Computed values

Compound  Symmetry  System  Functional  Remark  Result
Lu2ZrO5  Cmc21  gap: HSE06, wavelength: 589, thickness: 500  r2SCAN with independent particles and HSE06's gap, where absorption reaches 1 per μm  -  photon energy at which absorption reaches 1 per μm 6.33 eV
K2Te2  Pbam  -  HSE06  -  computed band gap 0.9 eV
Sn4S5  I4/m  -  r2SCAN  -  bulk modulus 50 GPa
Ga<sub>2</sub>In<sub>2</sub>AuAg<sub>3</sub>Te<sub>8</sub>  P-4  -  strained cells' levels (r2SCAN, without spin-orbit coupling)  -  holes' deformation potential 2.7 eV
V<sub>2</sub>LiCsSi<sub>4</sub>O<sub>12</sub>  C2/m  -  r2SCAN+U  -  formation energy -2.9 eV per atom
anatase TiO2  I41/amd  -  MPB, on r2SCAN with the gap of HSE06  -  least pitch of two waveguides at 450 nm 548 nm
Tl<sub>2</sub>Ti<sub>2</sub>O<sub>5</sub> (thallium titanium oxide)  C2/m  -  r2SCAN  -  magnetic moment 0.0 μB per atom
GaSe  I4/mcm  -  r2SCAN with independent particles and HSE06's gap, where absorption reaches 1 per μm  1.45 eV above the gap  photon energy at which absorption reaches 1 per μm 1.95 eV